DFT results

Co3NiSi4 [R3] (+1.2% uniaxial strain along [0001]) was studied in GFN1-xTB (tight binding), where its elastic strain energy equals 0.597 meV atom⁻¹ and its applied uniaxial stress (σ > 0 for tension) equals 1.354 GPa.
A sheet of As (-1% biaxial strain in its plane) was studied in PET-OMAD-S (machine-learned potential), where its elastic strain energy equals 1.468 meV atom⁻¹ and its mean in-plane stress (σ_xx + σ_yy)/2 (negative in compression) equals -0.592 N/m.
Within MACE-MPA-0 (machine-learned potential), tetragonal potassium niobium oxide ((001) in-plane biaxial strain of +1.5%) is found to have an elastic strain energy of 5.343 meV atom⁻¹ and an average in-plane normal stress (+ tensile, − compressive) of 4.182 GPa.
Within PET-MAD-S 1.6 (machine-learned potential), trigonal ScAl3O6 [P-3m1] ((0001) in-plane biaxial strain of -3%) is found to have an elastic strain energy of 27.77 meV atom⁻¹ and an average in-plane normal stress (+ tensile, − compressive) of -16.29 GPa.
CdZnGa4O8 [F-43m] (+1.2% uniaxial strain along [110]) was studied in GFN1-xTB (tight binding), where its elastic strain energy equals 0.469 meV atom⁻¹ and its applied uniaxial stress (σ > 0 for tension) equals 0.988 GPa.
Within PET-OMAD-S (machine-learned potential), monoclinic TaWMo6 [Pm] (under biaxial strain of +1% in the (001) plane, other dimensions fixed) is found to have an elastic strain energy of 5.356 meV atom⁻¹ and an average in-plane normal stress (+ tensile, − compressive) of 5.386 GPa.
Within PET-MAD-S 1.6 (machine-learned potential), rhombohedral B5AlN6 [R3] (+2% strain along the [0001] axis, no transverse cell relaxation) is found to have an elastic strain energy of 5.600 meV atom⁻¹ and an applied uniaxial stress (σ > 0 for tension) of 13.33 GPa.
cubic potassium hexabromostannate(IV) [Fm-3m] (under biaxial strain of -1.5% in the (110) plane, other dimensions fixed) was studied in DFT-PBE, where its elastic strain energy equals 1.301 meV atom⁻¹ and its average in-plane normal stress (+ tensile, − compressive) equals -0.414 GPa.
rhombohedral ordered In1.5Ga0.5O3 [R3] ((11-20) in-plane biaxial strain of -2.4%) was studied in DFT-PBEsol, where its elastic strain energy equals 11.64 meV atom⁻¹ and its average in-plane normal stress (+ tensile, − compressive) equals -6.721 GPa.
hexagonal ordered Sn0.5Ge0.5 [P63mc] (+1.6% strain along the [11-20] axis, no transverse cell relaxation) was studied in DFT (r2SCAN), where its elastic strain energy equals 2.432 meV atom⁻¹ and its applied uniaxial stress (σ > 0 for tension) equals 1.666 GPa.
Within DFT-PBE, MgCdHg2Te4 [Pmm2] (-0.75% uniaxial strain along [001]) is found to have an elastic strain energy of 0.149 meV atom⁻¹ and an applied uniaxial stress (σ > 0 for tension) of -0.158 GPa.
Within MACE-MPA-0 (machine-learned potential), IrNiGeSi [Pmn21] (+3% shear strain between [010] and [001]) is found to have an elastic strain energy of 4.265 meV atom⁻¹ and a shear stress of 3.201 GPa.
tetragonal FePt2Ni9 [P4/mmm] ([001] axis strained uniaxially by +2%) was studied in EAM (force field), where its elastic strain energy equals 1.408 meV atom⁻¹ and its applied uniaxial stress (σ > 0 for tension) equals 2.051 GPa.
tetragonal ordered BaHf0.5Zr0.5O3 [P4/mmm] ([100] axis strained uniaxially by +3%) was studied in DFT-PBE, where its elastic strain energy equals 9.271 meV atom⁻¹ and its applied uniaxial stress (σ > 0 for tension) equals 6.733 GPa.
Within DFT-PBE, rhombohedral ordered Ge0.25Si0.75 [R3m] ((0001) in-plane biaxial strain of +1.5%) is found to have an elastic strain energy of 5.677 meV atom⁻¹ and an average in-plane normal stress (+ tensile, − compressive) of 2.792 GPa.
Within PET-OMAD-S (machine-learned potential), monoclinic ordered YAlGe0.5Si0.5 [C2/m] ((100) in-plane biaxial strain of +3%) is found to have an elastic strain energy of 21.85 meV atom⁻¹ and an average in-plane normal stress (+ tensile, − compressive) of 5.511 GPa.
Within SevenNet-l3i5 (machine-learned potential), tetragonal BaMnSb2 [I4/mmm] (+1.5% strain along the [110] axis, no transverse cell relaxation) is found to have an elastic strain energy of 1.441 meV atom⁻¹ and an applied uniaxial stress (σ > 0 for tension) of 0.982 GPa.
MgCu2SnTe4 [I-4] (-1.5% uniaxial strain along [001], other dimensions held) was studied in MACE-MPA-0+D3(BJ) (machine-learned potential), where its elastic strain energy equals 1.232 meV atom⁻¹ and its applied uniaxial stress (σ > 0 for tension) equals -0.910 GPa.
Within SevenNet-l3i5 (machine-learned potential), Pb2TiSnO6 [I4mm] (+2% uniaxial strain along [100], other dimensions held) is found to have an elastic strain energy of 3.741 meV atom⁻¹ and an applied uniaxial stress (σ > 0 for tension) of 4.398 GPa.
monoclinic Na2CoRuO4 [C2/m] ((100) in-plane biaxial strain of +1.6%) was studied in PET-OMat-S (machine-learned potential), where its elastic strain energy equals 3.356 meV atom⁻¹ and its average in-plane normal stress (+ tensile, − compressive) equals 2.962 GPa.
tetragonal barium titanium oxide [P4mm] (under biaxial strain of +1% in the (001) plane, other dimensions fixed) was studied in PBEsol+U, where its elastic strain energy equals 3.011 meV atom⁻¹ and its average in-plane normal stress (+ tensile, − compressive) equals 3.837 GPa.
rhombohedral ScIn2GaO6 [R3] ([11-20] axis strained uniaxially by -0.8%) was studied in DFT (LDA), where its elastic strain energy equals 0.519 meV atom⁻¹ and its applied uniaxial stress (σ > 0 for tension) equals -1.681 GPa.
A15 Mo3Ga [Pm-3n] (under biaxial strain of +2.25% in the (001) plane, other dimensions fixed) was studied in MACE-MPA-0 (machine-learned potential), where its elastic strain energy equals 28.38 meV atom⁻¹ and its average in-plane normal stress (+ tensile, − compressive) equals 12.13 GPa.
ScInN2 [R-3m] (+1.5% biaxial strain in the (0001) plane) was studied in AM05, where its elastic strain energy equals 6.848 meV atom⁻¹ and its average in-plane normal stress (+ tensile, − compressive) equals 6.026 GPa.
Within DFT-PBE, orthorhombic tridymite (silicon dioxide) [C2221] ([010] axis strained uniaxially by -1.5%) is found to have an elastic strain energy of 0.602 meV atom⁻¹ and an applied uniaxial stress (σ > 0 for tension) of -0.870 GPa.
tetragonal Hf2RuNi [P4/mmm] ((001) in-plane biaxial strain of +2%) was studied in DFT-PBEsol (remark: doubtful), where its elastic strain energy equals 11.41 meV atom⁻¹.
CdHgTe2 [P-4m2] (+1% uniaxial strain along [100]) was studied in Stillinger-Weber (force field), where its elastic strain energy equals 0.496 meV atom⁻¹ and its applied uniaxial stress (σ > 0 for tension) equals 0.484 GPa.
trigonal ordered Cd0.75Hg0.25S0.75Se0.25 [P3m1] (shear strain of +2.4% between the [1-100] and [11-20] directions) was studied in SevenNet-0 (machine-learned potential), where its elastic strain energy equals 0.624 meV atom⁻¹ and its shear stress equals 0.303 GPa.
Within PET-OMat-S (machine-learned potential), damiaoite (PtIn2) (under biaxial strain of +2% in the (001) plane, other dimensions fixed) is found to have an elastic strain energy of 9.463 meV atom⁻¹ and an average in-plane normal stress (+ tensile, − compressive) of 3.204 GPa.
Within DFT-PBEsol, orthorhombic TiNiGe [Pnma] ((010) in-plane biaxial strain of +2.4%) is found to have an elastic strain energy of 10.87 meV atom⁻¹ and an average in-plane normal stress (+ tensile, − compressive) of 5.604 GPa.
Within MACE-MPA-0+D3(BJ) (machine-learned potential), trigonal ordered In0.5Ga0.5S0.25Se0.75 [P3m1] ((0001) in-plane biaxial strain of +2%) is found to have an elastic strain energy of 6.518 meV atom⁻¹ and an average in-plane normal stress (+ tensile, − compressive) of 1.878 GPa.
α-trisilicon tetranitride ((0001) in-plane biaxial strain of +1%) was studied in GFN1-xTB (tight binding), where its elastic strain energy equals 2.475 meV atom⁻¹ and its average in-plane normal stress (+ tensile, − compressive) equals 3.476 GPa.